DFT results

formula, symmetry, case, theory, remark, result
NbPt2S2Se4, "P3m1, No. 156", -, r²SCAN+rVV10, -, theoretical density 7.543 g/cm^3; average nearest-neighbor distance ⟨d_NN⟩ 2.491 Å; unit-cell edge length a 3.599 Å; c 16.94 Å; average nearest-neighbor distance at the 6-coordinate Nb site 2.574 Å
MgZn5O6, "P31m, No. 157", -, rigid-ion Morse (force field), -, bulk modulus B 145 GPa
Sc2TeS, "R-3m, No. 166", -, optB88-vdW, -, average volume per atom 21 Å3/atom
MgPd3Au2, "P-3m1, No. 164", -, r²SCAN+rVV10, -, electronic DOS in a window of about ±0.2 eV centered on the Fermi energy 0.212 states/eV per atom
LiCu2VS4, "P-42m, No. 111", -, PBEsol, -, C33 39.20 GPa; C44 5.12 GPa; Voigt-Reuss-Hill Poisson ratio ν_VRH 0.286
Ga2FeAsS3, "Cm, No. 8", -, MGGAC, not the ground state, maximum local spin moment 3.841 Bohr magnetons
AgCu, P4/nmm, on the lattice of RhCu, r²SCAN, doubtful, average Fermi velocity 10.65 10⁵ m/s
Pd2Cl5F3, "Cm, No. 8", biaxially strained by -1.2% in the (001) plane, PBEsol, -, E(ε) − E(0) 1.181 meV atom⁻¹; mean biaxial stress (tension positive) -0.859 GPa
BeZnTe2, "R3m, No. 160", biaxially strained by +1.2% in the (0001) plane, HSE06, -, theoretical smallest direct gap 2.902 eV
MgBeGe2As4, "I-4, No. 82", -, r²SCAN, -, heat of formation -0.3 eV per atom
M'-YTaO4, "P2/c, No. 13", -, r²SCAN, -, shortest center-to-vertex distance in the Ta coordination polyhedron 1.867 Å; maximum first-shell bond length around tantalum 2.211 Å
BaSr2Si6, "R-3, No. 148", -, PBEsol, -, "longitudinal wave speed c_L in a polycrystal 5.391 km s⁻¹; speed of sound (shear waves, polycrystal) 3.199 km s⁻¹; elastic Debye temperature θ_D 368.8 K"
GeCO2Cl, "C2/m, No. 12", -, HSE06, -, theoretical smallest direct gap 3.825 eV
MoPt, Pmma, "-2.4% biaxial strain in the (010) plane, other dimensions held", LDA, -, electronic DOS in a window of about ±0.2 eV centered on the Fermi energy 0.747 states/eV per atom; average Fermi velocity 3.631 10⁵ m/s
rock-salt VC, -, applied [110]–[001] shear of +2.25%, PBEsol, -, frequency of the lowest Γ-point optical mode (negative values denote imaginary frequencies) 571.4 cm⁻¹
Sc3As2S, "Immm, No. 71", -, vdW-DF-cx, doubtful: it includes the strain energy of another functional's geometry, heat of formation -1.7 eV per atom
Y2Sc2AlN5, "Immm, No. 71", -, PET-OMat-S (machine-learned potential), -, bulk modulus B 171 GPa
CsTlY2Se4, "P-6m2, No. 187", -, HSE06, -, electron band mass 0.65 m0
Gd3Na2InS6, "C2/m, No. 12", -, HSE06, without LO-TO splitting, highest-frequency Γ mode without LO–TO splitting 263 cm⁻¹
InAl, "Cmcm, No. 63", -, PBEsol, -, average volume per atom 21 Å3/atom
AlPd2Ga, "Cmcm, No. 63", -, HSEsol, -, theoretical VBM–CBM gap 0.0 eV
BaCu4As2, "Cmmm, No. 65", -, LDA, -, electronic DOS in a window of about ±0.2 eV centered on the Fermi energy 0.377 states/eV per atom
InGa2Al2N5, Imm2, -, PBEsol, -, heat of formation -0.8 eV per atom
BeCuAgGeS4, "I-4, No. 82", -, r²SCAN+SOC, -, heat of formation -0.5 eV per atom
SrClBr, "R-3m, No. 166", cell parameters taken from BaClBr, SevenNet-0 (machine-learned potential), -, frequency of the lowest Γ-point optical mode (negative values denote imaginary frequencies) 38.45 cm⁻¹
rutile TiO2, P42/mnm, +3.6% shear strain between [110] and [001], GFN1-xTB (tight binding), -, E(ε) − E(0) 3.850 meV atom⁻¹; shearing stress (τ) 3.704 GPa
Ag2Cu3Al2, "C2/m, No. 12", -3% [001] uniaxial strain, HSE06, -, theoretical VBM–CBM gap 0.0 eV
Co3Zn, "P-6m2, No. 187", -, MACE-MPA-0 (machine-learned potential), -, bulk modulus B 165 GPa
In2Ga2PAs3, "P3m1, No. 156", -, LDA, -, average volume per atom 24 Å3/atom
Fr2KI3, "P-3m1, No. 164", -, HSE06, -, theoretical VBM–CBM gap 4.5 eV
Rb2Na2MgZn3As4, "Fmm2, No. 42", P = 4.5 GPa, r²SCAN+D3(BJ), -, average volume per atom 22 Å3/atom
La2SbAs, R-3m, -, rMS-RPBEl, -, heat of formation -1.5 eV per atom